* CaCo₂Si₄O₁₂ (#5): r2SCAN net magnetic moment μ 0.42 μB/atom
* WNiAl₃ (#107): PBE DOS near EF (about ±0.2 eV) 0.637 states/eV per atom